r2SCAN run on Ni2Sn4Te in R-3m finished: bulk modulus = 32 GPa
HSE06 run on monoclinic Cu₂SiSeS₂ in Cc finished: calculated band gap E_g = 2.24 eV
HSE06 run on realgar (As4S4) in P21/c finished: calculated minimum direct energy gap = 2.68 eV, calculated band gap in the presence of spin-orbit coupling = 2.54 eV [experiment: band gap 2.5 eV (realgar)]
r2SCAN run on rhombohedral BaNbTcO₇ in R3̄ finished: magnetic moment per atom = 0.00 Bohr magnetons per atom
r2SCAN run on tetragonal Li₂BeSiSe₄ in I4̄ finished: V/N = 21.1 Å³/atom
r2SCAN run on trigonal La₃SmNi₄ in P3m1 (remark: 4f moments left out) finished: magnetic moment per atom = 0.01 Bohr magnetons per atom
r²SCAN+rVV10 run on wurtzite AlSb in P6₃mc finished: mass per unit volume = 4.23 g/cm3, energy above the convex hull of competing phases = 7 meV per atom, crystal binding energy relative to isolated atoms = 3.50 eV per atom [experiment: AlSb (F-43m): cohesive energy 3.6 eV per atom; AlSb (cubic, F-43m): density 4.26 g/cm³ (298 K)]
r2SCAN run on orthorhombic Ni₆IrZn₃Ga₂ in Pmmm, (311) surface plane, non-spin-polarized finished: E_vac − E_F = 4.89 eV